Simulation summary

rev-vdW-DF2 run on reaction Ru(dmbd)(CO)3* → Ru(dmbd)(CO)2* + CO* on Ru(10-15) precovered with 1.2 dmbd per nm², 1.69 nm² cell, dmbd: 2,3-dimethylbutadiene (remark: this method missed its lab check on clean surfaces' barriers; an adsorbed state may be short-lived; only an estimate, as no saddle converged) finished: Ea from the adsorbed reactant = 0.26 eV
optB88-vdW//rev-vdW-DF2 run on HCHO* → HCO* + H* on Mo(110) precovered with 1.7 C6H6/nm², supercell area of 1.75 nm² (remark: the same calculation in rev-vdW-DF2 missed its lab check on clean surfaces' barriers) finished: Ea from the adsorbed reactant = 0.41 eV, reverse activation energy relative to the separately adsorbed products = 0.88 eV
optB88-vdW//rev-vdW-DF2 run on the reaction Ir(CH3C(O)CHC(CH2)O)* → Ir* + CH3C(O)CHC(CH2)O* on Ir(100) (remark: the same calculation in rev-vdW-DF2 missed its lab check; the barrier may be too low, as DFT didn't follow the whole path) finished: Ea from the adsorbed reactant = 0.69 eV
r2SCAN+rVV10//rev-vdW-DF2 run on N2H4* → 2 NH2* step on Rh(111) bearing an adlayer of 9.9 CO/nm², supercell area of 1.01 nm² (remark: the same calculation in rev-vdW-DF2 missed its lab check on clean surfaces' barriers; the slab's lower magnetic state isn't used) finished: Ea from the adsorbed reactant = 1.40 eV, reverse activation energy relative to the separately adsorbed products = 1.65 eV, ΔEa,app (covered − clean), with gas-phase reference states = 0.27 eV